Compound, Symmetry, Functional, Result
Ba₂Sb₂O₅, P2₁/c, HSE06 hybrid DFT, computed E_gap 2.8 eV
HfIrRhIn, I4̄m2, r2SCAN meta-GGA, (ρλ)_c 6.298 10⁻¹⁶ Ω m²